First-principles data

| crystal | space group | case | functional | calculated electronic band gap [eV] |
|---|---|---|---|---|
| ZrNbN | P4/nmm | - | DFT-HSE06 | 0.00 |
| HfZr₂CN₂ | I4/mmm | (001) surface plane, 13.8 Å film | DFT-PBEsol | 0.00 |
| SbSe₂ | C2/m | 2D sheet, 1 layer | HSE06+D3 | 1.69 |
| Ca3Ga4Al2 | C2/m | (010) surface, 4.4 Å film | r2SCAN+SOC | 0.00 |
| Y₆SiC₂I₆ | C2/m | - | SCAN+rVV10 | 0.65 |
| Ba2TiSnO6 | Fm-3m | - | mBJ | 3.58 |
| La₂Pd₂Sn | P4/mbm | (100) surface plane, 15.6 Å film | r2SCAN+SOC | 0.00 |
| PtAg | - | film, in (110) orientation,, about 8 Å thick ({100} on the underlying cubic axes) | DFT-HSE06 | 0.00 |